DFT results

Within HSE06 + SOC, conduction-band electrons in IrPSb (space group P2$_1$/c, no. 14) is found to have a Seebeck coefficient at 300 K and a carrier concentration of 1e+18 cm⁻³ of -630 uV/K, a Seebeck coefficient at 300 K and a carrier concentration of 1e+19 cm⁻³ of -433 uV/K, a Seebeck coefficient at 300 K and a carrier concentration of 1e+20 cm⁻³ of -243 uV/K and a Seebeck coefficient at 300 K and a carrier concentration of 1e+21 cm⁻³ of -100 uV/K.